r²SCAN predicts that CuSc2C2 (space group C2/m) ([001] axis strained uniaxially by -1%) has a distance from scandium to the furthest atom in its first coordination sphere of 2.458 Å and a strain averaged over the two transverse directions of 0.289 %.
GGA-PBEsol gives In2AlSb3 (space group Imm2) a volume per atom of 25.7 Å^3/atom.